1. α-cristobalite SiO2(101) with 4.9 single silanols per nm², band of the bend of OH bonded to Si (mixed with the Si-O stretch of OH bonded to Si; motion of the slab's own bonds; 2 modes per cell) at the reacting site before the step O-H* + SiMe2(NMe2)2 → O-SiMe(NMe2)2* + CH4, 1.6 nm² cell: rev-vdW-DF2 (remark: not checked against measurements) integrated IR absorption intensity per cell, polarised along the surface normal 27 km/mol